First-principles data

compound; space group; system; functional; remark; formation energy [eV]
TiVC; No. 119; neutral Va_C (next to 4 Ti and 2 V), 30-atom supercell, elemental reference states; r2SCAN+D3(BJ)-ATM; -; 2.54
C14 NbMn₂; -; neutral Vac_Mn (site 2 of 2), 36-atom simulation cell, Nb-rich chemical potentials; hybrid DFT (HSE06); doubtful: it includes the strain energy of another functional's geometry; 1.80